| Crystal | Space group | Case | Theory | Remark | Result |
|---|---|---|---|---|---|
| amorphous mixed oxide of indium, gallium and zinc in the atomic proportions 5:1:6 | - | Zn atom (neighbours O at 1.92, 2.00, 2.01 and 2.02 Å; nearest metal Zn at 2.86 Å; 3.33 Å from the defect) at an O vacancy (charge +2; the missing O was bonded to 1 In, 1 Ga and 1 Zn; nearest metals Zn at 2.4 Å, Ga at 2.7 Å, In at 2.8 Å, Zn at 3.2 Å and Zn at 3.3 Å) | r2SCAN ΔSCF | not checked against measurements; a learned potential made the glass; without the cell's charged background, about 0.2 eV higher per unit of positive charge | Zn 2p core-level shift (CLS) from the mean Zn binding energy in the pristine film -0.32 eV |
| amorphous In-Ga-Zn oxide (In:Ga:Zn = 2:1:1) | - | Zn atom (neighbours O at 1.86, 1.87 and 1.89 Å; nearest metal Zn at 3.18 Å; 2.5 Å from the defect) at interstitial H (charge +1; as a hydroxyl; nearest metals Zn at 2.5 Å, In at 2.6 Å, In at 2.7 Å, In at 2.9 Å and In at 3.2 Å) | LAK ΔSCF on r2SCAN geometries | not checked against measurements; a learned potential made the glass; without the cell's charged background, about 0.2 eV higher per unit of positive charge | Zn 2p core-level shift (CLS) from the mean Zn binding energy in the pristine film 0.09 eV |
| InGaZnO4 | P2/m | vacancy of O next to a vacancy of Zn, Ga and Zn ordered in rows, charge 0, on the O site with 2 Ga at 1.88 to 2.15 Å and 2 Zn at 1.97 Å, atom: Zn with 4 O at 1.92 to 2.13 Å, 2.2 Å from the defect | r2SCAN ΔSCF | such values missed their lab check, which had only other elements | Zn 2p binding energy shift with respect to the pristine bulk 0.91 eV; Zn 2p BE shift due to initial-state effects, relative to the perfect lattice 1.05 eV; final-state contribution to the Zn 2p core-level shift relative to the perfect crystal -0.14 eV |
| non-crystalline Ga-Zn oxide of metal composition Ga:Zn = 1:2 | - | Zn atom (with a share of the trapped electrons; neighbours O at 1.96, 2.07 and 2.13 Å; nearest metal Zn at 2.36 Å; 4.11 Å from the defect) at interstitial H (charge -1; as a hydroxyl; nearest metals Zn at 2.4 Å, Ga at 2.4 Å, Zn at 2.4 Å, Zn at 2.7 Å and Zn at 2.7 Å) | LAK ΔSCF on r2SCAN geometries | not checked against measurements; a learned potential made the glass; metals trap two of the electrons, and in HSE06 such forms are almost never as stable as charge +1; without the cell's charged background, about 0.2 eV higher per unit of positive charge | Zn 2p core-level shift (CLS) from the mean Zn binding energy in the pristine film -0.17 eV |
| non-crystalline In-Zn oxide of metal composition In:Zn = 1:5 | - | Zn atom (with a share of the trapped electrons; neighbours O at 1.97, 1.98 and 2.00 Å; nearest metal In at 2.80 Å; 4.17 Å from the defect) at interstitial H (charge -1; as a hydroxyl; nearest metals Zn at 2.4 Å, Zn at 2.4 Å, Zn at 2.6 Å, Zn at 2.8 Å and Zn at 2.9 Å) | LAK ΔSCF on r2SCAN geometries | not checked against measurements; a learned potential made the glass; it may ionize in a larger cell; metals trap two of the electrons, and in HSE06 such forms are almost never as stable as charge +1; includes a lasting rearrangement of the glass; without the cell's charged background, about 0.2 eV higher per unit of positive charge | Zn 2p core-level shift (CLS) from the mean Zn binding energy in the pristine film -0.09 eV |
| non-crystalline In-Zn oxide of metal composition In:Zn = 1:1 | - | Zn atom (neighbours O at 1.95, 1.96, 2.00 and 2.12 Å; nearest metal Zn at 2.82 Å), defect-free, quenched sample 1 | LAK ΔSCF on r2SCAN geometries | not checked against measurements; a learned potential made the glass | Zn 2p core-level shift (CLS) from the mean Zn binding energy in the pristine film 0.25 eV |
| bilayer of a-HfO2 on top of a-InGaZnO4 | - | Zn atom (bonded to 4 O at 1.88 to 2.17 Å; at the interface) in a stack | r2SCAN ΔSCF on HSE06 geometries | atoms' shifts narrowly missed their lab check; one small model of the interface | Zn 2p core-level shift with respect to the mean binding energy in the a-InGaZnO4 interior -0.09 eV |
| amorphous mixed oxide of indium, gallium and zinc in the atomic proportions 2:1:2 | - | Zn atom (with a share of the trapped electrons; neighbours O at 1.94, 1.99 and 2.17 Å; nearest metal In at 2.54 Å; 3.84 Å from the defect) at interstitial H (charge -1; as a hydroxyl; nearest metals Zn at 2.4 Å, In at 2.5 Å, Zn at 2.7 Å, Zn at 2.7 Å and In at 2.9 Å) | LAK ΔSCF on r2SCAN geometries | not checked against measurements; a learned potential made the glass; metals trap two of the electrons, and in HSE06 such forms are almost never as stable as charge +1; includes a lasting rearrangement of the glass; without the cell's charged background, about 0.2 eV higher per unit of positive charge | Zn 2p core-level shift (CLS) from the mean Zn binding energy in the pristine film -0.18 eV |